DFT results

Compound & System & Theory & Remark & Result & experimental value \\
\hline
bond scission in adsorbed CH$_2$NH$_2$ yielding CHNH$_2$* + H* on the Si/Ti-terminated (131) plane of the C54 polymorph of TiSi$_2$ (Miller indices for a < b < c) & - & optB88-vdW//rev-vdW-DF2 & not checked against measurements & reaction energy at infinite separation of the adsorbed species 0.16 eV & - \\
gas-phase reaction SnEt4 → SnHEt3 + C2H4 & - & transition-state theory on r²SCAN-D4//PBE0-D3(BJ) & not checked against measurements & log10 of the high-pressure-limit rate constant in s⁻¹ at 200 °C -19.1; log10 of the high-pressure-limit rate constant in s⁻¹ at 300 °C -13.3; log10 of the high-pressure-limit rate constant in s⁻¹ at 400 °C -9.2 & - \\
diamond cubic Si & point defect Mg$_\text{i}$, in its lowest form at each charge & DD-r²SCAN & - & charge-state transition level (+/0) referenced to the VBM 1.09 eV; linear pressure coefficient of ε(+1/0) − E$_{VBM}$ -13 meV/GPa; linear pressure coefficient of E$_{CBM}$ − ε(+1/0) -4 meV/GPa & Si (Fd-3m): defect level below the conduction band 0.1075 eV (for Mg, donor, interstitial Mg(0)) \\
amorphous Al$_2$O$_3$ with 7.2 OH/nm² & MoO2Cl2 adsorbed on a full inhibitor layer of trichloro(propyl)silane (bound by Si(nPr)Cl3 + H* → SiC3H7Cl2* + HCl; 2.7 per nm²), 1.11 nm² cell, gas at 10 Pa & transition-state theory on ωB97M-V//r²SCAN+rVV10 & not checked against measurements; one patch of a glass that a learned potential made; the slab has a lower form; with estimated vibrations & lg θ$_{eq}$ for molecular adsorption at 400 °C, with no reactions considered -7.7 & - \\
gas-phase dissociative ionization e⁻ + FeCpH(CO) → FeH(CO) + Cp⁺ + 2 e⁻ & - & PBE0-D3(BJ)//ωB97X-D3(BJ) & not checked against measurements & reaction threshold energy from thermochemistry at 0 K 11.22 eV & - \\
clean Si(001)-2×1 with one Sn atom just underneath the site & reaction BH3(g) → BH2* + H* (dissociative adsorption) at the two atoms of one dimer (bare Si and bare Si), 2.36 nm² cell & rev-vdW-DF2//r²SCAN+rVV10 & not checked against measurements & energy of adsorption before reaction, with negative values for bound states -1.91 eV; energy of reaction, from isolated reactants to product -1.88 eV & - \\
reduced-density amorphous InGaZnO$_4$ (ρ = 4.75 g cm⁻³) & metal with a share of the trapped electrons at an O vacancy (charge 0) & LAK on r²SCAN geometries & such values missed their lab check, which had only other elements; a learned potential made the glass; some sites aren't minima in HSE06; some sites include a lasting rearrangement of the glass & average magnitude of C_Q = e²qQ/h for ¹¹⁵In over 32 sites where the species is In 259 MHz; lowest absolute value of C_Q(¹¹⁵In) across 32 sites occupied by indium 113 MHz; ¹¹⁵In C_Q magnitude (max. of 32 In sites) 436 MHz; 1σ dispersion in the magnitude of C_Q (e²qQ/h) for ¹¹⁵In over 32 indium sites 89 MHz; site-averaged magnitude of C_Q for ¹¹⁵In coordinated to 3 O (15 sites) 294 MHz; site-averaged magnitude of C_Q for ¹¹⁵In coordinated to 4 O (15 sites) 225 MHz & - \\
loss of one F atom from adsorbed SiClF$_2$ to the surface, forming SiClF* and F*, on Si-terminated Mo$_3$Si(110) & - & RPBE//rev-vdW-DF2 & - & activation energy from the adsorbed reactant 0.60 eV & - \\
amorphous In-Ga-Zn oxide (In:Ga:Zn = 3:1:2) & O atom (bonded to 3 In and 1 Ga at 1.93 to 2.58 Å), defect-free, quenched sample 6 & DFT-r2SCAN & such values missed their lab check; a learned potential made the glass; the sign means little, as η is near 1 & ¹⁷O quadrupolar coupling constant C_Q -2.64 MHz; EFG asymmetry parameter η 0.96 & - \\
interstitial H near the interface of SiO2 on Si0.75Ge0.25(110) strained to Si & 0.6 Å into the Si0.75Ge0.25 from interface 2, bonded to 1 O at charge +1, bonded to 1 Si at charge -1 & DFT-r2SCAN & one site in one model; its depth differs with its charge; the same calculation in HSE06 missed its lab check & Fermi level position above the Si$_{0.75}$Ge$_{0.25}$ VBM where the stable charge state changes between +1 and -1 0.27 eV & - \\
gas-phase reaction CoCl2(tmeda) → CoCl(tmeda) + Cl & tmeda: tetramethylethylenediamine & a collision-limit estimate on PBE0-D3(BJ) & not checked against measurements & upper limit of log10 k∞ (k∞ in s⁻¹) at 200 °C -29.6; upper limit of log10 k∞ (k∞ in s⁻¹) at 300 °C -21.4; upper limit of log10 k∞ (k∞ in s⁻¹) at 400 °C -15.7 & - \\
gaseous PtMe2 & name: dimethylplatinum & PBE0-D3(BJ)//ωB97X-D3(BJ) & not checked against measurements & vertical ionization potential 8.33 eV; adiabatic ionisation energy 8.31 eV; adiabatic electron affinity (AEA) 0.86 eV; E(neutral) − E(anion) at the anion's equilibrium geometry 1.91 eV & - \\